Computed values

2H-MoTe2 (space group P63/mmc), Ga on Mo's site by hybrid DFT (HSE06) (remark: this charge state isn't settled) => closest gallium–tellurium distance, charge state +1 2.67 Å, off-center displacement of Ga (charge state +1) 1.07 Å, closest gallium–tellurium distance, charge state 0 2.66 Å, off-center displacement of Ga (charge state 0) 1.10 Å, closest gallium–tellurium distance, charge state -1 2.75 Å, off-center displacement of Ga (charge state -1) 0.09 Å